Computed values

crystal, space group, case, theory, bulk modulus [GPa], observed
rhombohedral HfSiC₂, R3m, -, PET-OMat-S (machine-learned potential), 160, -
monoclinic scandium tantalate, Pc, -, SevenNet-l3i5 (machine-learned potential), 118, -
trigonal Zr₂Nb₄C₃N₃, P3m1, -, MACE-MPA-0 (machine-learned potential), 297, -
trigonal diniobium carbide, P3̄m1, -, PET-OMAD-S (machine-learned potential), 187, -
GaAlSb2, P-4m2, -, PET-OMAD-S (machine-learned potential), 48, -
orthorhombic SnHgSTe, Pmm2, -, PET-OMAD-S (machine-learned potential), 32, -
B2 MnNi, Pm3̄m, at the lattice parameters of MnZn, PET-OMat-S (machine-learned potential), 111, -
tellurium-I, -, -, PBE+D3(BJ), 37, bulk modulus 23.02 GPa (hexagonal)
Hf4ZrS2Se8, P-3m1, -, PET-OMAD-S+D3(BJ) (machine-learned potential), 45, -
tetragonal Ga₃As₂Sb, I4̄m2, -, PBEsol, 61, -
orthorhombic lutetium tantalate, Immm, -, MACE-MPA-0+D3(BJ) (machine-learned potential), 192, -
marcasite-type ruthenium diarsenide, -, -, PBEsol, 170, -
CsLi3S2, P-3m1, -, MS2, 8, -
tetragonal Ir₂Cu, I4/mcm, -, PET-OMat-S (machine-learned potential), 243, -
orthorhombic PtPdGe₂, Pmc2₁, -, SevenNet-l3i5 (machine-learned potential), 121, -
orthorhombic In₄PNSb₂, Pmm2, -, PET-OMat-S (machine-learned potential), 52, -